Simulation summary

CoSi2 (space group Fm-3m), (110) surface, fluorite-type structure, 16.9 Å slab, relaxed in the 1×1 cell, cut between atomic planes 1.88 Å apart, with Co and Si outermost on both sides, for the Si atom 1.88 Å below the outermost atom by DFT-r2SCAN => outward displacement from the bulk site 0.01 Å, lateral displacement from the bulk site 0.01 Å, Bader charge 0.67 e, shortest Si-Co distance 2.298 Å
TiN (space group Fm-3m), step along [011] on the (100) surface, unreconstructed, one layer high, from the vicinal (9 -1 1) surface with terraces 13.4 Å wide, lowest-energy edge termination in PBEsol at midway chemical potentials, whose least coordinated atom is N with 3 neighbours, with 0.5 more N atoms per period than the crystal and its terraces would have, mean over the N atoms with 5 neighbours within 2.53 Å by DFT-PBEsol => outward displacement from the bulk site (normal to the vicinal surface) 0.03 Å, mean change in its bond lengths from the bulk 0.3 %
cubic Ir (space group Fm$\bar{3}$m), [11$\bar{2}$]-oriented open step edge on the (111) face, unreconstructed, one layer high, from the vicinal (465) surface with terraces 13.6 Å wide, for the Ir atom with 8 neighbours within 3.25 Å by DFT-PBEsol => outward displacement from the bulk site (normal to the vicinal surface) -0.11 Å, mean change in its bond lengths from the bulk -1.5 %, centre of its occupied d states (relative to the Fermi level) -3.08 eV
Co (space group P63/mmc), (10-10) surface, 17.0 Å slab, relaxed in the 1×1 cell, cut between atomic planes 1.42 Å apart, for the Co atom 2.05 Å below the outermost atom by DFT-PBEsol => outward displacement from the bulk site 0.00 Å, lateral displacement from the bulk site 0.00 Å, Bader charge 0.02 e, shortest Co-Co distance 2.39 Å, atomic magnetic moment 1.66 μB
Ru (space group Fm-3m), (100) surface, 17.0 Å slab, relaxed in the 1×1 cell, cut between atomic planes 1.89 Å apart, for the outermost Ru atom by DFT-r2SCAN (remark: r2SCAN probably overstates the clean faces' magnetism) => outward displacement from the bulk site -0.11 Å, lateral displacement from the bulk site 0.00 Å, Bader charge -0.05 e, shortest Ru-Ru distance 2.578 Å
NiSi$_{2}$, [11$\bar{2}$]-oriented open step edge on the (111) face, fluorite structure, unreconstructed, terrace ending in a whole Si-Ni-Si layer, one layer high, from the vicinal (021) surface with terraces 3.8 Å wide, third lowest-energy edge termination in PBEsol at midway chemical potentials, whose least coordinated atom is Si with 4 neighbours, stoichiometric, for the Si atom with 4 neighbours within 2.80 Å by DFT-PBEsol => outward displacement from the bulk site (normal to the vicinal surface) -0.26 Å, mean change in its bond lengths from the bulk -3.6 %
cubic RuAl (space group Pm$\bar{3}$m), step along [011] on the Al-terminated (100) surface, unreconstructed, one layer high, from the vicinal (6 -1 1) surface with terraces 12.6 Å wide, lowest-energy edge termination in PBEsol at midway chemical potentials, whose least coordinated atom is Al with 6 neighbours, stoichiometric, for the Al atom with 10 neighbours within 3.09 Å by DFT-PBEsol => outward displacement from the bulk site (normal to the vicinal surface) 0.00 Å, mean change in its bond lengths from the bulk -0.5 %
cubic W (space group Im$\bar{3}$m), step running along the [001] direction on the (110) facet, unreconstructed, one layer high, from the vicinal (750) surface with terraces 13.4 Å wide, for the W atom with 8 neighbours within 3.28 Å by DFT-PBEsol => outward displacement from the bulk site (normal to the vicinal surface) -0.19 Å, mean change in its bond lengths from the bulk -3.1 %, centre of its occupied d states (relative to the Fermi level) -2.22 eV